First-principles data

At the r²SCAN+rVV10 level, Fm-3m Cu(111) on I4/mmm La2O2Te(101) shows a shortest nearest-neighbor distance across the interface of 2.60 Å and an interface dipole of 2.74 eV.
At the r²SCAN+rVV10 with HSE06 band edges level, a film of potassium selenide (110) on iron diphosphide (010) shows a valence-band offset (film minus the substrate) of -0.910 eV and a conduction-band offset (film minus the substrate) of 0.436 eV.
At the r²SCAN+rVV10 level, the zirconium silicon selenide (001)/tetragonal lead titanate (100) interface shows a shortest nearest-neighbor distance across the interface of 3.09 Å and an interface dipole of -0.215 eV.
According to r²SCAN+rVV10 with HSE06 band edges, a film of barium orthostannate (001) on aluminum phosphide (110) has a valence-band offset (film minus the substrate) of -0.875 eV and a conduction-band offset (film minus the substrate) of 1.28 eV.
At the r²SCAN+rVV10 with HSE06 band edges level, P63/mmc LiNbO2(0001) on R-3c AlF3(10-11) shows a valence-band offset (film minus the substrate) of 9.36 eV and a conduction-band offset (film minus the substrate) of 0.977 eV.
According to r²SCAN+rVV10, the Ti$_{2}$AlC(0001)/t-HfO$_{2}$(101) interface, lattice match 2 (remark: this method failed a lab check: work of separation) has an interfacial work of separation of 2.49 J/m^2.
At the r²SCAN+rVV10 level, the lithium(100)/CaTa$_{4}$O$_{11}$(11-22) interface (remark: this method failed a lab check: work of separation) shows an interfacial work of separation of 1.55 J/m^2.
At the r²SCAN+rVV10 with HSE06 band edges level, a film of CaGeN$_{2}$(110) on RbTmO$_{2}$(10-14) (remark: 4f levels left out) shows a valence-band offset (film minus the substrate) of 1.57 eV and a conduction-band offset (film minus the substrate) of 0.461 eV.
At the r²SCAN+rVV10 level, Fm-3m NdSe(100) on Cmcm HfSi2(010) shows an interfacial work of separation of 2.29 J/m^2, a shortest nearest-neighbor distance across the interface of 2.84 Å and an interfacial contact potential of -2.61 eV.
At the r²SCAN+rVV10 level, the lutetium(10-10)/t-ZrO$_{2}$(001) interface, lattice match 2 shows a shortest nearest-neighbor distance across the interface of 2.01 Å and an interface dipole of -0.628 eV.
At the r²SCAN level, the Cd$_{3}$Ta/a-HfO$_{2}$ interface (remark: a learned potential made the glass; this method failed a lab check: effective work function on HfO₂) shows an effective work function (EWF) of 3.69 eV.
According to r²SCAN with HSE06 band edges, a film of chromium on aluminum arsenide (110) (remark: this method failed a lab check: a barrier's change between two contacts on one III–V crystal; this method failed a lab check: a barrier's change between two nitrides or other such compounds on Si or Ge) has an n-type Schottky barrier height of 0.341 eV and a p-type Schottky barrier height of 1.65 eV.
At the r²SCAN+rVV10 level, the vanadium pentoxide (001)/indium nitride (0001)A interface shows an interfacial work of separation of 1.46 J/m^2 and a shortest nearest-neighbor distance across the interface of 1.39 Å.
According to r²SCAN+rVV10, niobium(110) on a sodium chloride (001) substrate (remark: this method failed a lab check: a work of adhesion's change between two substrates) has an interfacial work of separation of 0.400 J/m^2, an adhesion work (no more than twice the surface energy of the metal) of 0.405 J/m^2 and a wetting angle θ of 147 degrees.
At the r²SCAN+rVV10 with HSE06 band edges level, monolayer tungsten diselenide stacked on monolayer hafnium diselenide shows a conduction-band offset (top layer minus the bottom layer) of 1.22 eV.
According to r²SCAN+rVV10, the palladium(111)/barium triselenide (100) interface has a shortest nearest-neighbor distance across the interface of 2.34 Å and an interface dipole of -0.0739 eV.